Calculated properties

Task: estimate the RPBE result for interstitial H at the coincidence interface of RuAl(110) with O-terminated α-quartz SiO2(0001) (one solute atom per 1.26 nm², matched at 10:6 surface cells, rotated by 0°, SiO2 strained by 1.1% and -1%) (remark: the same calculation in r2SCAN missed its lab check; an idealized interface, with no sites tried inside the SiO2; the partner has distorted; the fracture surfaces are metastable; the host has moments that may be an artifact; the interface was relaxed in a higher electronic state; the conductor would break within itself first; the bare oxygen-rich face may have a lower form).
Answer: Rice-Wang change in cleavage work per impurity atom (negative when embrittling), impurity left on the RuAl side of the cleaved interface 0.06 eV

Q: What does RPBE on r2SCAN geometries give for Ir on C's site in Ta2AlC (space group P63/mmc) (remark: not checked against measurements)?
A: The dissolution energy of Ir with bulk Ir and diamond as reference states is 6.44 eV.

Q: What does r2SCAN on HSE06 geometries give for a substitutional Li impurity at the Zn site paired with a substitutional Mg impurity at the Zn site in monoclinic IGZO (space group P2/m, monoclinic) (Ga and Zn ordered in rows, charge 0, spin 1/2, about C1 symmetry, nucleus: Ga with 4 O at 1.84 to 1.88 Å, 2.65 Å from the atom with the most spin)?
A: The ⁶⁹Ga nuclear quadrupole coupling eQV_zz/h is 11.0 MHz and the net spin within the atom's Voronoi cell is -0.005 electrons.

Q: What does TASK give for interstitial H near the interface of SiO2 on relaxed Si0.75Ge0.25(001) (0.2 Å into the Si0.75Ge0.25 from interface 1, bonded to 2 Si at charge +1, bonded to 1 Si at charge -1) (remark: one site in one model; its depth differs with its charge; the same calculation in HSE06 missed its lab check)?
A: The effective electron correlation energy, U_eff, of the defect in charge state 0 is -0.32 eV.

Q: What does rev-vdW-DF2 give for Si2Cl6 on CoSi2(111), Si-terminated, precovered with iPr-amd (1.3 nm⁻²) (1.49 nm² cell, iPr-amd: N,N'-diisopropylacetamidinate)?
A: The Bader charge on the adsorbate (net) is -0.02 e, the change in work function due to adsorption is 0.16 eV and the largest harmonic frequency of the adsorbed species is 592 cm^-1.

Task: estimate the BEEF-vdW on rev-vdW-DF2 geometries result for an ordered monolayer of the carboxylic acid C7H5F9O2 (R-COOH → RCOO* + H*, R = 1H,1H,2H,2H-perfluorohexyl, H* on a surface anion) on bare monoclinic HfO2(-111) substrate (remark: not checked against measurements; a small difference, which magnifies errors).
Answer: energy change per molecule added on taking the packing density from 2.29 to 3.44 per nm² (negative if energy is released) -1.7 eV

Task: estimate the r2SCAN ΔSCF on r2SCAN+rVV10 geometries result for a surface O atom (bonded to 2 Si, and to Zr of the adsorbate; 0.6 Å below the adsorbate-free surface's top heavy atom) beside intact adsorbed ZrCp(NMe2)3 on dehydrated a-SiO2 (strained, exposed Si sites, 1.4 free OH nm⁻²) (coverage 0.69 per nm²) (remark: its lab check passed, but had no case like this; one small patch, and a learned potential made the glass; the surface is metastable, as it has a lower form; partly dissociated, with a bond stretched by over 18%; at best metastable, as a reacted form is lower).
Answer: binding energy E_b of the oxygen 1s level with respect to the vacuum level of the surface without adsorbates (calibrated to one measured line) 537.07 eV, O 1s core-level shift with respect to the substrate line -1.10 eV, initial-state O 1s chemical shift referenced to the substrate signal -0.11 eV and core-hole screening contribution to the O 1s BE shift relative to the substrate signal -0.99 eV

Task: estimate the B3LYP-D4/C-PCM result for Si–Si bond cleavage by water in the Si cluster model Si(SiH3)F2-SiH3 in the aqueous phase (no further explicit waters, etchant at 1 mol/L, direct path with no adduct) (remark: this method missed its lab check).
Answer: increase in Gibbs energy at 25 °C across the pair of points setting the barrier in ωB97M-V 155.9 kJ/mol

Q: What does PBEsol on r2SCAN+rVV10 geometries give for a short-circuited Mo(110)/Hf0.5Zr0.5O2(001)/Mo(110) capacitor with a polar Pca2_1 film (8 cation planes thick, ordered alloy, bcc Mo strained to fit the film, abrupt single-domain model, polarization counted from cubic fluorite, with V in place of all the outermost cations and 1/2 O added for each outermost cation at its top interface) (remark: not checked against measurements; sensitive to spin)?
A: The ΔΦ_Bn (mean of top and bottom interfaces, up minus down polarization) is 0.15 eV.

Q: What does r2SCAN+rVV10 on rev-vdW-DF2 geometries give for an ordered monolayer of the thiol C11H25NS (R-SH → RS* + H*, R = 11-aminoundecyl, H* on a surface anion) on rutile SnO2, clean (110) surface (4.66 molecules per nm², 2 per cell) (remark: not checked against measurements; sensitive to the slab's thickness)?
A: The monolayer formation energy per molecule from the uncoated substrate and the vapor (negative values favorable) is -2.29 eV.

Task: estimate the LAK ΔSCF on r2SCAN geometries result for a metal with a share of the trapped electrons at an O vacancy holding one H (charge -1; with two electrons trapped on metals) in amorphous oxide of Ga and Zn in the atomic ratio 1:5 (remark: not checked against measurements; a learned potential made the glass; without the cell's charged background, about 0.2 eV higher per unit of positive charge; some sites may ionize in a larger cell; some sites aren't minima in HSE06; most sites are probably less stable than at charge +1).
Answer: Zn 2p BE shift vs. the defect-free film's Zn mean (average of 31 Zn sites) -0.09 eV, lowest Zn 2p binding energy shift among 31 Zn sites with respect to the Zn average in the defect-free film -0.72 eV, Zn 2p chemical shift with respect to the average Zn 2p binding energy in the defect-free film, highest of 31 sites where that atom is zinc 0.59 eV, mean Zn 2p core-level binding-energy shift over the 3 sites bonded to 2 O (relative to the Zn mean in the defect-free film) 0.07 eV, Zn 2p core-level binding energy shift relative to the Zn average in the defect-free film, averaged over the 6 sites bonded to 2 O and 1 H 0.15 eV and mean Zn 2p core-level binding-energy shift over the 19 sites bonded to 3 O (relative to the Zn mean in the defect-free film) -0.20 eV

Q: What does RPBE on r2SCAN geometries give for vacancy-mediated Pd diffusion in cubic trinickel silicide (space group Pm-3m, cubic) (on Ni's site, paired with a vacancy of Ni) (remark: not checked against measurements; an upper bound; activation energies built on it missed their lab check)?
A: The 3D migration barrier is 1.07 eV and the maximum saddle-point energy of the dopant-moving jumps, with the lowest dopant–vacancy pair as zero is 0.70 eV.

Q: What does HSE06 give for a substitutional N impurity at the C site paired with a substitutional S impurity at the C site in 4H-silicon carbide (space group P63mc, hexagonal) (in its lowest form at each charge) (remark: the pair may not be bound; not checked against measurements)?
A: The change in charged-state formation energy at E_F = VBM, q = +2, hydrostatic ΔV/V = -1.5% is 169 meV, the change in charged-state formation energy at E_F = VBM, q = +2, hydrostatic ΔV/V = +1.5% is -164 meV, the formation enthalpy change of the defect in charge state +2 with -2% equibiaxial strain in the (001) plane, Fermi energy at the valence-band edge is 564 meV, the formation enthalpy change of the defect in charge state +2 with +2% equibiaxial strain in the (001) plane, Fermi energy at the valence-band edge is -237 meV, the formation enthalpy change of the defect in charge state +2 with uniaxial loading along [100] to -1% strain, preferred orientation, Fermi energy at the valence-band edge is 206 meV and the formation enthalpy change of the defect in charge state +2 with uniaxial loading along [100] to +1% strain, preferred orientation, Fermi energy at the valence-band edge is -24 meV.

Task: estimate the optB88-vdW//rev-vdW-DF2 result for MoOCl4 on Si-terminated tetragonal MoSi2(112) with 16.9 preadsorbed Si atoms/nm² (1.24 nm² cell) (remark: the same calculation in rev-vdW-DF2 missed its lab check on clean surfaces; the surface itself rearranges; the layer rearranges into a lower form than its reference; it may split as it lands; the layer has a lower arrangement that the search missed).
Answer: weakening of adsorption relative to the clean surface (positive if weaker) 0.02 eV

Q: What does r2SCAN with half a core hole give for an O atom (neighbours Zn at 1.86 Å (which has 4 O), In at 2.03 Å (5 O), In at 2.12 Å (5 O); 2.11 Å from the defect) at an O vacancy (charge +2; the missing O was bonded to 3 In; nearest metals In at 2.1 Å, In at 2.1 Å, In at 2.7 Å, Zn at 3.0 Å and In at 3.8 Å) in amorphous In-Zn oxide (In:Zn = 5:1) (remark: such values missed their lab check; a learned potential made the glass)?
A: The O K-edge absorption onset shift relative to the same atom without the defect is -0.10 eV and the O K-edge absorption centroid shift relative to the same atom without the defect is -0.17 eV.

Task: estimate the DLPNO-CCSD(T)/CBS//B3LYP-D4 plus ωB97M-V/SMD solvation result for Si-N bond cleavage in Si(NH2)(OH)2-NH2 (silicon nitride cluster model) by HO2⁻ in water, O-O bond of HO2⁻ retained (3 further explicit waters, etchant at 1 mol/L, a second alternative to the lowest path found, associative path) (remark: this method missed its lab check; ωB97M-V's Si-N barriers are far below those from measured etch rates).
Answer: Gibbs free energy barrier at 25 °C (largest rise from the reactants or any preceding minimum) 54.7 kJ/mol